Ta₃Nb (Fm-3m); DFT (PBE) (remark: doubtful: it includes the strain energy of another functional's geometry); enthalpy of mixing ΔH_mix with respect to pure Im-3m niobium and Im-3m tantalum: 4.366 meV atom⁻¹